Computed values

[r2SCAN0] delafossite copper aluminum dioxide (R-3m): calculated band gap = 4.49 eV
[GGA-PBEsol] LiNbRuPb (F-43m): lowest optical phonon at the zone centre (negative if imaginary) = 156.7 cm⁻¹, birefringence (extraordinary less ordinary index) = 0.000